{"compound": "PtFeCa2O6", "space_group": "P21/c, #14", "method": "r2SCAN+U", "calculated band gap with spin-orbit coupling [eV]": 0.00}
{"compound": "Ga3CuIr", "space_group": "C2/m, #12", "method": "DFT (r2SCAN)", "calculated band gap with spin-orbit coupling [eV]": 0.00}
{"compound": "CoAuTe4", "space_group": "C2/m", "method": "r2SCAN+rVV10", "calculated band gap with spin-orbit coupling [eV]": 0.00}
{"compound": "Mg3ZnBi", "space_group": "P21/m", "method": "DFT (r2SCAN)", "calculated band gap with spin-orbit coupling [eV]": 0.00}
{"compound": "RhMoW", "space_group": "I4mm, #107", "method": "DFT (r2SCAN)", "calculated band gap with spin-orbit coupling [eV]": 0.00}
{"compound": "CuPd4W", "space_group": "Pmmm, #47", "method": "DFT (r2SCAN)", "calculated band gap with spin-orbit coupling [eV]": 0.00}
{"compound": "Sn4Ag3PdLa2", "space_group": "P-4m2, #115", "method": "DFT (r2SCAN)", "calculated band gap with spin-orbit coupling [eV]": 0.00}
{"compound": "MgAg14Sn", "space_group": "P4/mmm", "method": "DFT (r2SCAN)", "calculated band gap with spin-orbit coupling [eV]": 0.00}